First-principles data

| Formula | Space group | Case | Functional | Remark | Result |
|---|---|---|---|---|---|
| wurtzite GaN | P63mc | As on Ga's site, charge +2, no free-carrier scattering, averaged over directions | r²SCAN + T-matrix and Boltzmann transport | this method missed its lab check on dopants that give free carriers; the defect's scattering is probably a little low | κ_lat(300 K) at a defect concentration of 1×10¹⁷ cm⁻³ 240 W/mK; phonon thermal conductivity at 300 K and a defect density of 1 × 10¹⁸ cm⁻³ 239 W/mK; κph (T = 300 K, n_def = 1 × 10¹⁹ cm⁻³) 229 W/mK; lattice thermal conductivity at 300 K for a defect concentration of 1 × 10²⁰ cm⁻³ 177 W/mK; κL at 300 K with 1 × 10²¹ defects/cm³ 101 W/mK |
| zinc blende GeSi | - | point defect Mg_Ge, ordered structure, neutral charge state, 2 unpaired electrons | PBEsol (partly with r²SCAN force constants) + T-matrix and Boltzmann transport | the same calculation in r2SCAN missed its lab check; leaves out scattering by the defect's spin or reorientation; the change in the bonds probably reaches beyond the atoms calculated; rough, as its electronic state depends on the k-points; the real, disordered material conducts heat much less well | κ_lat(300 K) at a defect concentration of 1×10¹⁷ cm⁻³ 108 W/mK; phonon thermal conductivity at 300 K and a defect density of 1 × 10¹⁸ cm⁻³ 104 W/mK; κph (T = 300 K, n_def = 1 × 10¹⁹ cm⁻³) 80.5 W/mK; lattice thermal conductivity at 300 K for a defect concentration of 1 × 10²⁰ cm⁻³ 38.9 W/mK; κL at 300 K with 1 × 10²¹ defects/cm³ 13.3 W/mK |
| alpha-beryllia | - | point defect In_Be, defect charge +1, conc. 1E20 cm-3, w/o free-carrier scattering, directional avg. | HSE06 (partly with r²SCAN force constants) + T-matrix and Boltzmann transport | the same calculation in r2SCAN missed its lab check on dopants that give free carriers; the defect's scattering is probably a little low; from a small supercell, whose images affect the defect strongly | lattice thermal conductivity at 300 K with defect scattering from force-constant changes only 196 W/mK |
| ZnInGaO4 | R3m | Hf on Ga's site, ordered model, charge +1, no free-carrier scattering, 1e20 defects/cm³, averaged over directions | PBEsol (partly with r²SCAN force constants) + T-matrix and Boltzmann transport | the same calculation in r2SCAN missed its lab check on dopants that give free carriers; the real, disordered material conducts heat much less well | lattice thermal conductivity κL at 300 K in the mass-only approximation for defect scattering 20.4 W/mK |
| zinc-blende GaP | F-43m | interstitial H, charge +1, no free-carrier scattering | r²SCAN + T-matrix and Boltzmann transport | this method missed its lab check on dopants that give free carriers; the defect's scattering is probably a little low; rough, as an atom is too loosely held to be harmonic | κ_lat(300 K) at a defect concentration of 1×10¹⁷ cm⁻³ 103 W/mK; phonon thermal conductivity at 300 K and a defect density of 1 × 10¹⁸ cm⁻³ 94.4 W/mK; κph (T = 300 K, n_def = 1 × 10¹⁹ cm⁻³) 67.8 W/mK; lattice thermal conductivity at 300 K for a defect concentration of 1 × 10²⁰ cm⁻³ 35.5 W/mK; κL at 300 K with 1 × 10²¹ defects/cm³ 14.0 W/mK |
| zinc blende boron monophosphide | F-43m | point defect Sb_B, electrically neutral, 1x10^20 defects/cc | PBEsol (partly with r²SCAN force constants) + T-matrix and Boltzmann transport | the same calculation in r2SCAN missed its lab check; rough, as its electronic state depends on the k-points | kL (T = 300 K, boundary scattering length 20 nm) 25.5 W/mK; kL (T = 300 K, boundary scattering length 100 nm) 55.0 W/mK; kL (T = 300 K, boundary scattering length 1000 nm) 87.4 W/mK |
| 4H-carborundum | - | point defect Be_Si, 4H polytype, Si(h) site, q = -2, no phonon-carrier scattering, defect concentration 1×10²⁰ cm⁻³ | PBEsol (partly with r²SCAN force constants) + T-matrix and Boltzmann transport | the same calculation in r2SCAN missed its lab check on dopants that give free carriers; the defect's scattering is probably a little low; the change in the bonds probably reaches beyond the atoms calculated | κL (⊥ c, 300 K) 350 W/mK; phonon thermal conductivity parallel to the c-axis at T = 300 K 297 W/mK |
| α-Al2O3 | R-3c | Nb on Al's site, charge -1, 3 unpaired electrons, no free-carrier scattering, 1e20 defects/cm³, averaged over directions | HSE06 (partly with r²SCAN force constants) + T-matrix and Boltzmann transport | the same calculation in r2SCAN missed its lab check on dopants that give free carriers; the defect's scattering is probably a little low; leaves out scattering by the defect's spin or reorientation | lattice thermal conductivity at 300 K with defect scattering from force-constant changes only 31.2 W/mK |